## cubic InP [F-43m], substitutional H on the P site, uncharged, H shifted off its lattice site, akin to an interstitial next to a vacancy, 1E20 defects per cm³
HSE06 (partly with r2SCAN force constants) + T-matrix and Boltzmann transport results
remark: the same calculation in r2SCAN missed its lab check
average phonon-defect scattering rate at 0.5 THz: 0.15 ns⁻¹
average phonon-defect scattering rate at 1 THz: 4.3 ns⁻¹
average phonon-defect scattering rate at 1.5 THz: 85 ns⁻¹
average phonon-defect scattering rate at 2 THz: 59 ns⁻¹
average phonon-defect scattering rate at 3 THz: 66 ns⁻¹

## zinc-blende InAs, substitutional N on the As site, neutral charge state, defect density 1×10²⁰ cm⁻³
HSE06 (partly with r2SCAN force constants) + T-matrix and Boltzmann transport results
remark: the same calculation in r2SCAN missed its lab check
average phonon-defect scattering rate at 0.5 THz: 0.026 ns⁻¹
average phonon-defect scattering rate at 1 THz: 0.90 ns⁻¹
average phonon-defect scattering rate at 1.5 THz: 14 ns⁻¹
average phonon-defect scattering rate at 2 THz: 71 ns⁻¹

## zinc-blende GaAs [F-43m], substitutional P on the As site, neutral charge state, defect density 1×10²⁰ cm⁻³
HSE06 (partly with r2SCAN force constants) + T-matrix and Boltzmann transport results
remark: the same calculation in r2SCAN missed its lab check
average phonon-defect scattering rate at 0.5 THz: 0.0044 ns⁻¹
average phonon-defect scattering rate at 1 THz: 0.077 ns⁻¹
average phonon-defect scattering rate at 1.5 THz: 0.50 ns⁻¹
average phonon-defect scattering rate at 2 THz: 3.3 ns⁻¹
average phonon-defect scattering rate at 3 THz: 21 ns⁻¹
average phonon-defect scattering rate at 4 THz: 4.0 ns⁻¹

## c-Si, Zn interstitial, charge state +1, 1 unpaired electron, free-carrier scattering neglected, defect concentration 1 × 10²⁰ cm⁻³
r2SCAN + T-matrix and Boltzmann transport results
remark: this method missed its lab check on dopants that give free carriers; leaves out scattering by the defect's spin or reorientation
average phonon-defect scattering rate at 1 THz: 0.22 ns⁻¹
average phonon-defect scattering rate at 1.5 THz: 1.9 ns⁻¹
average phonon-defect scattering rate at 2 THz: 18 ns⁻¹
average phonon-defect scattering rate at 3 THz: 160 ns⁻¹
average phonon-defect scattering rate at 4 THz: 88 ns⁻¹
average phonon-defect scattering rate at 6 THz: 110 ns⁻¹

## 4H-SiC [P63mc], N on C's site, 4H polytype, hexagonal (h) C site, charge +1, no free-carrier scattering, 1e20 defects/cm³
HSE06 (partly with r2SCAN force constants) + T-matrix and Boltzmann transport results
remark: the same calculation in r2SCAN missed its lab check on dopants that give free carriers; the defect's scattering is probably a little low
average phonon-defect scattering rate at 2 THz: 0.0024 ns⁻¹
average phonon-defect scattering rate at 3 THz: 0.013 ns⁻¹
average phonon-defect scattering rate at 4 THz: 0.045 ns⁻¹
average phonon-defect scattering rate at 6 THz: 0.29 ns⁻¹
average phonon-defect scattering rate at 8 THz: 1.5 ns⁻¹
average phonon-defect scattering rate at 12 THz: 9.3 ns⁻¹

## MgO [Fm-3m], N on O's site, charge +1, 2 unpaired electrons, no free-carrier scattering, 1e20 defects/cm³
PBEsol (partly with r2SCAN force constants) + T-matrix and Boltzmann transport results
remark: the same calculation in r2SCAN missed its lab check on dopants that give free carriers; the defect's scattering is probably a little low; leaves out scattering by the defect's spin or reorientation; sensitive to a small gap between the defect's levels
average phonon-defect scattering rate at 2 THz: 9.7 ns⁻¹
average phonon-defect scattering rate at 3 THz: 160 ns⁻¹
average phonon-defect scattering rate at 4 THz: 130 ns⁻¹
average phonon-defect scattering rate at 6 THz: 86 ns⁻¹
average phonon-defect scattering rate at 8 THz: 120 ns⁻¹
average phonon-defect scattering rate at 12 THz: 140 ns⁻¹

## wurtzite ZnO, Li interstitial, net charge +1 per defect, number density 1 x 10^20/cm^3, scattering by free charge carriers excluded
r2SCAN + T-matrix and Boltzmann transport results
remark: this method missed its lab check on dopants that give free carriers; the defect's scattering is probably a little low; the longest shear waves are probably too slow
average phonon-defect scattering rate at 0.5 THz: 0.016 ns⁻¹
average phonon-defect scattering rate at 1 THz: 0.26 ns⁻¹

## cubic BAs [F-43m], Sb on As's site, neutral, 1e20 defects/cm³
HSE06 (partly with r2SCAN force constants) + T-matrix and Boltzmann transport results
remark: the same calculation in r2SCAN missed its lab check
average phonon-defect scattering rate at 1.5 THz: 0.11 ns⁻¹
average phonon-defect scattering rate at 2 THz: 0.41 ns⁻¹
average phonon-defect scattering rate at 3 THz: 4.4 ns⁻¹
average phonon-defect scattering rate at 4 THz: 55 ns⁻¹
average phonon-defect scattering rate at 6 THz: 33 ns⁻¹
average phonon-defect scattering rate at 8 THz: 20 ns⁻¹

## zinc-blende GaP, substitutional C on the Ga site, 1E20 defects/cm3 of charge -1, C relaxes away from the ideal site, phonon scattering by carriers not included
HSE06 (partly with r2SCAN force constants) + T-matrix and Boltzmann transport results
remark: the same calculation in r2SCAN missed its lab check on dopants that give free carriers; the defect's scattering is probably a little low; from a small supercell, whose images affect the defect strongly
average phonon-defect scattering rate at 0.5 THz: 0.020 ns⁻¹
average phonon-defect scattering rate at 1 THz: 0.37 ns⁻¹
average phonon-defect scattering rate at 1.5 THz: 2.7 ns⁻¹
average phonon-defect scattering rate at 2 THz: 17 ns⁻¹
average phonon-defect scattering rate at 3 THz: 60 ns⁻¹

## rutile GeO₂, substitutional Cl on the O site, net charge +1 per defect, number density 1 x 10^20/cm^3, scattering by free charge carriers excluded
r2SCAN + T-matrix and Boltzmann transport results
remark: this method missed its lab check on dopants that give free carriers; the defect's scattering is probably a little low; rough, as an atom is too loosely held to be harmonic
average phonon-defect scattering rate at 1.5 THz: 7.1 ns⁻¹
average phonon-defect scattering rate at 2 THz: 170 ns⁻¹
average phonon-defect scattering rate at 3 THz: 7.7 ns⁻¹
average phonon-defect scattering rate at 4 THz: 15 ns⁻¹
average phonon-defect scattering rate at 6 THz: 56 ns⁻¹
average phonon-defect scattering rate at 8 THz: 50 ns⁻¹

## C [Fd-3m], Cu on C's site, neutral, 3 unpaired electrons, 1e20 defects/cm³
HSE06 (partly with r2SCAN force constants) + T-matrix and Boltzmann transport results
remark: the same calculation in r2SCAN missed its lab check; leaves out scattering by the defect's spin or reorientation; from a small supercell, whose images affect the defect strongly
average phonon-defect scattering rate at 4 THz: 2.0 ns⁻¹
average phonon-defect scattering rate at 6 THz: 82 ns⁻¹
average phonon-defect scattering rate at 8 THz: 260 ns⁻¹
average phonon-defect scattering rate at 12 THz: 50 ns⁻¹
average phonon-defect scattering rate at 16 THz: 95 ns⁻¹
average phonon-defect scattering rate at 24 THz: 110 ns⁻¹

## B3 AlSb, substitutional N on the Sb site, neutral charge state, defect density 1×10²⁰ cm⁻³
HSE06 (partly with r2SCAN force constants) + T-matrix and Boltzmann transport results
remark: the same calculation in r2SCAN missed its lab check
average phonon-defect scattering rate at 0.5 THz: 0.056 ns⁻¹
average phonon-defect scattering rate at 1 THz: 1.1 ns⁻¹
average phonon-defect scattering rate at 1.5 THz: 9.4 ns⁻¹
average phonon-defect scattering rate at 2 THz: 42 ns⁻¹
average phonon-defect scattering rate at 3 THz: 130 ns⁻¹

## zinc-blende AlAs [F-43m], interstitial Cu, charge +1, no free-carrier scattering, 1e20 defects/cm³
PBEsol (partly with r2SCAN force constants) + T-matrix and Boltzmann transport results
remark: the same calculation in r2SCAN missed its lab check on dopants that give free carriers; the defect's scattering is probably a little low
average phonon-defect scattering rate at 0.5 THz: 0.022 ns⁻¹
average phonon-defect scattering rate at 1 THz: 0.85 ns⁻¹
average phonon-defect scattering rate at 1.5 THz: 74 ns⁻¹
average phonon-defect scattering rate at 2 THz: 58 ns⁻¹
average phonon-defect scattering rate at 3 THz: 64 ns⁻¹
average phonon-defect scattering rate at 4 THz: 120 ns⁻¹

## ZnInGaO₄ [R3m], substitutional As on the In site, ordered cell, defect charge +2, defect density 1e20 cm⁻³, scattering by free carriers not included
PBEsol (partly with r2SCAN force constants) + T-matrix and Boltzmann transport results
remark: the same calculation in r2SCAN missed its lab check on dopants that give free carriers; the defect's scattering is probably a little low; the real, disordered material conducts heat much less well
average phonon-defect scattering rate at 0.5 THz: 0.021 ns⁻¹
average phonon-defect scattering rate at 1 THz: 0.28 ns⁻¹
average phonon-defect scattering rate at 1.5 THz: 1.4 ns⁻¹
average phonon-defect scattering rate at 2 THz: 5.5 ns⁻¹
average phonon-defect scattering rate at 3 THz: 43 ns⁻¹
average phonon-defect scattering rate at 4 THz: 82 ns⁻¹

## zinc-blende GeSi, Fe interstitial, 1×10²⁰ neutral defects per cm³, each with 2 unpaired electrons, host modeled as ordered
r2SCAN + T-matrix and Boltzmann transport results
remark: this method missed its lab check; leaves out scattering by the defect's spin or reorientation; the real, disordered material conducts heat much less well
average phonon-defect scattering rate at 0.5 THz: 0.0070 ns⁻¹
average phonon-defect scattering rate at 1 THz: 0.13 ns⁻¹
average phonon-defect scattering rate at 1.5 THz: 0.86 ns⁻¹
average phonon-defect scattering rate at 2 THz: 4.1 ns⁻¹
average phonon-defect scattering rate at 3 THz: 33 ns⁻¹
average phonon-defect scattering rate at 4 THz: 31 ns⁻¹

## cubic In₂O₃, Cu interstitial, net charge +1 per defect, number density 1 x 10^20/cm^3, scattering by free charge carriers excluded
HSE06 (partly with r2SCAN force constants) + T-matrix and Boltzmann transport results
remark: the same calculation in r2SCAN missed its lab check on dopants that give free carriers; the defect's scattering is probably a little low
average phonon-defect scattering rate at 0.5 THz: 0.39 ns⁻¹
average phonon-defect scattering rate at 1 THz: 14 ns⁻¹
average phonon-defect scattering rate at 1.5 THz: 330 ns⁻¹
average phonon-defect scattering rate at 2 THz: 91 ns⁻¹
average phonon-defect scattering rate at 3 THz: 81 ns⁻¹
average phonon-defect scattering rate at 4 THz: 76 ns⁻¹

## monoclinic HfO2 [P21/c], F on O's site, threefold O site, charge -1, no free-carrier scattering, 1e20 defects/cm³
r2SCAN + T-matrix and Boltzmann transport results
remark: this method missed its lab check on dopants that give free carriers; the defect's scattering is probably a little low; the change in the bonds probably reaches beyond the atoms calculated; the host's anharmonic force constants fit less well than usual; sensitive to a small gap between the defect's levels
average phonon-defect scattering rate at 1.5 THz: 2.5 ns⁻¹
average phonon-defect scattering rate at 2 THz: 9.5 ns⁻¹
average phonon-defect scattering rate at 3 THz: 66 ns⁻¹
average phonon-defect scattering rate at 4 THz: 75 ns⁻¹
average phonon-defect scattering rate at 6 THz: 72 ns⁻¹
average phonon-defect scattering rate at 8 THz: 84 ns⁻¹

## w-AlN, P interstitial, net charge -1 per defect, number density 1 x 10^20/cm^3, scattering by free charge carriers excluded
PBEsol (partly with r2SCAN force constants) + T-matrix and Boltzmann transport results
remark: the same calculation in r2SCAN missed its lab check on dopants that give free carriers; the defect's scattering is probably a little low
average phonon-defect scattering rate at 2 THz: 20 ns⁻¹
average phonon-defect scattering rate at 3 THz: 190 ns⁻¹
average phonon-defect scattering rate at 4 THz: 230 ns⁻¹
average phonon-defect scattering rate at 6 THz: 160 ns⁻¹
average phonon-defect scattering rate at 8 THz: 180 ns⁻¹
average phonon-defect scattering rate at 12 THz: 160 ns⁻¹

## β-Si3N4 [P63/m], As on Si's site, charge +1, no free-carrier scattering, 1e20 defects/cm³
PBEsol (partly with r2SCAN force constants) + T-matrix and Boltzmann transport results
remark: the same calculation in r2SCAN missed its lab check on dopants that give free carriers; the defect's scattering is probably a little low; this method makes the pure crystal's conductivity far too high
average phonon-defect scattering rate at 2 THz: 0.58 ns⁻¹
average phonon-defect scattering rate at 3 THz: 4.9 ns⁻¹
average phonon-defect scattering rate at 4 THz: 15 ns⁻¹
average phonon-defect scattering rate at 6 THz: 110 ns⁻¹
average phonon-defect scattering rate at 8 THz: 78 ns⁻¹
average phonon-defect scattering rate at 12 THz: 79 ns⁻¹

## cassiterite (SnO₂), substitutional Pt on the Sn site, neutral charge state, defect density 1×10²⁰ cm⁻³
PBEsol (partly with r2SCAN force constants) + T-matrix and Boltzmann transport results
remark: the same calculation in r2SCAN missed its lab check
average phonon-defect scattering rate at 1.5 THz: 0.65 ns⁻¹
average phonon-defect scattering rate at 2 THz: 2.1 ns⁻¹
average phonon-defect scattering rate at 3 THz: 16 ns⁻¹
average phonon-defect scattering rate at 4 THz: 40 ns⁻¹
average phonon-defect scattering rate at 6 THz: 43 ns⁻¹
average phonon-defect scattering rate at 8 THz: 44 ns⁻¹

## corundum (Al₂O₃), substitutional C on the O site, net charge -2 per defect, number density 1 x 10^20/cm^3, scattering by free charge carriers excluded
HSE06 (partly with r2SCAN force constants) + T-matrix and Boltzmann transport results
remark: the same calculation in r2SCAN missed its lab check on dopants that give free carriers; the defect's scattering is probably a little low; the change in the bonds probably reaches beyond the atoms calculated
average phonon-defect scattering rate at 2 THz: 0.46 ns⁻¹
average phonon-defect scattering rate at 3 THz: 2.3 ns⁻¹
average phonon-defect scattering rate at 4 THz: 8.2 ns⁻¹
average phonon-defect scattering rate at 6 THz: 120 ns⁻¹
average phonon-defect scattering rate at 8 THz: 140 ns⁻¹
average phonon-defect scattering rate at 12 THz: 170 ns⁻¹

## wurtzite GaN [P6₃mc], substitutional Au on the Ga site, defect charge +1, spin moment 3 μB, concentration 1·10²⁰ cm⁻³, neglecting scattering by free electrons and holes
r2SCAN + T-matrix and Boltzmann transport results
remark: this method missed its lab check on dopants that give free carriers; the defect's scattering is probably a little low; leaves out scattering by the defect's spin or reorientation
average phonon-defect scattering rate at 1 THz: 0.34 ns⁻¹
average phonon-defect scattering rate at 1.5 THz: 4.3 ns⁻¹
average phonon-defect scattering rate at 2 THz: 150 ns⁻¹
average phonon-defect scattering rate at 3 THz: 48 ns⁻¹
average phonon-defect scattering rate at 4 THz: 36 ns⁻¹
average phonon-defect scattering rate at 6 THz: 56 ns⁻¹

## BN [F-43m], P interstitial, net charge +3 per defect, number density 1 x 10^20/cm^3, scattering by free charge carriers excluded
HSE06 (partly with r2SCAN force constants) + T-matrix and Boltzmann transport results
remark: the same calculation in r2SCAN missed its lab check on dopants that give free carriers; the defect's scattering is probably a little low; from a small supercell, whose images affect the defect strongly
average phonon-defect scattering rate at 3 THz: 0.72 ns⁻¹
average phonon-defect scattering rate at 4 THz: 2.5 ns⁻¹
average phonon-defect scattering rate at 6 THz: 17 ns⁻¹
average phonon-defect scattering rate at 8 THz: 83 ns⁻¹
average phonon-defect scattering rate at 12 THz: 300 ns⁻¹
average phonon-defect scattering rate at 16 THz: 220 ns⁻¹

## zinc-blende BP [F-43m], C on B's site, neutral, 1 unpaired electron, 1e20 defects/cm³
r2SCAN + T-matrix and Boltzmann transport results
remark: this method missed its lab check; leaves out scattering by the defect's spin or reorientation; sensitive to a small gap between the defect's levels
average phonon-defect scattering rate at 1.5 THz: 0.0077 ns⁻¹
average phonon-defect scattering rate at 2 THz: 0.025 ns⁻¹
average phonon-defect scattering rate at 3 THz: 0.13 ns⁻¹
average phonon-defect scattering rate at 4 THz: 0.43 ns⁻¹
average phonon-defect scattering rate at 6 THz: 2.9 ns⁻¹
average phonon-defect scattering rate at 8 THz: 9.9 ns⁻¹